Task: estimate the r2SCAN result for Pa9O2N14 (P-3).
Answer: optical dielectric constant (real part, 633 nm) 11 and ε2 at 633 nm 0.32

Task: estimate the r2SCAN result for tetragonal SrIn4Ga3 (P4/mmm, no. 123).
Answer: optical dielectric constant (real part, 633 nm) -2.6 and ε2 at 633 nm 28

Q: What does r2SCAN give for orthorhombic Na2ZnSi (Cmcm, no. 63)?
A: The optical dielectric constant (real part, 633 nm) is 19 and the ε2 at 633 nm is 13.

Task: estimate the r2SCAN result for Pr8B7Cl7 (P-1).
Answer: optical dielectric constant (real part, 633 nm) 3.8 and ε2 at 633 nm 8.7

Task: estimate the r2SCAN result for orthorhombic YPt10Bi (Pmmm, no. 47).
Answer: optical dielectric constant (real part, 633 nm) -7.1 and ε2 at 633 nm 24

Q: What does r2SCAN give for Ba3YSb2O9 (P-3m1)?
A: The optical dielectric constant (real part, 633 nm) is 4.1 and the ε2 at 633 nm is 1.1.

Q: What does r2SCAN give for tetragonal Rh5Ir4 (I4/mmm, no. 139)?
A: The optical dielectric constant (real part, 633 nm) is -33 and the ε2 at 633 nm is 39.

Task: estimate the r2SCAN result for orthorhombic Pd4Si (Fdd2, no. 43).
Answer: optical dielectric constant (real part, 633 nm) -5.2 and ε2 at 633 nm 19

Task: estimate the r2SCAN result for tetragonal YbNi2Si2 (I4/mmm, no. 139).
Answer: optical dielectric constant (real part, 633 nm) -4.9 and ε2 at 633 nm 8.3

Q: What does r2SCAN give for tetragonal LaZnSi2 (I41/amd, no. 141)?
A: The optical dielectric constant (real part, 633 nm) is -6.2 and the ε2 at 633 nm is 22.

Q: What does r2SCAN give for orthorhombic Zr3NiSb7 (Pnma, no. 62)?
A: The optical dielectric constant (real part, 633 nm) is 8.0 and the ε2 at 633 nm is 27.

Q: What does r2SCAN give for cubic Ag3Bi4O12 (Im-3, no. 204)?
A: The optical dielectric constant (real part, 633 nm) is 1.8 and the ε2 at 633 nm is 5.5.

Q: What does r2SCAN+rVV10 give for monoclinic Y4AuPTe2 (P2/m, no. 10)?
A: The optical dielectric constant (real part, 633 nm) is 3.4 and the ε2 at 633 nm is 4.4.

Q: What does r2SCAN give for rhombohedral Ni3Rh2 (R-3m, no. 166)?
A: The optical dielectric constant (real part, 633 nm) is -19 and the ε2 at 633 nm is 28.

Task: estimate the r2SCAN result for orthorhombic BaMgSn2 (Pnma, no. 62).
Answer: optical dielectric constant (real part, 633 nm) 13 and ε2 at 633 nm 21

Q: What does r2SCAN give for monoclinic Cu5Au2 (C2/m, no. 12)?
A: The optical dielectric constant (real part, 633 nm) is -9.7 and the ε2 at 633 nm is 9.1.